At the GGA-PBEsol level, chalcopyrite CuGaS2 (I-42d) shows an energy of formation of -0.62 eV/atom.
According to GGA-PBEsol, NaLi3Sr2Te4 (Cm) has an energy of formation of -1.27 eV/atom.
According to GGA-PBEsol, Hf2SiP3 (P-4m2) has an energy of formation of -0.97 eV/atom.
According to GGA-PBEsol, In2Ga3BN6 (Pmm2) has an energy of formation of -0.25 eV/atom.
At the r²SCAN+D3(BJ)-ATM level, Ag2GaAlO4 (Pmma) shows an energy of formation of -1.81 eV/atom.
According to GGA-PBEsol, Sn5PbS2Se4 (C2/m) has an energy of formation of -0.47 eV/atom.
At the LDA level, TiIrCoGe (I-4m2) shows an energy of formation of -0.63 eV/atom.
At the LAK level, Ga5AlN2Sb4 (P3m1) (remark: doubtful: it includes the strain energy of another functional's geometry) shows an energy of formation of 0.10 eV/atom.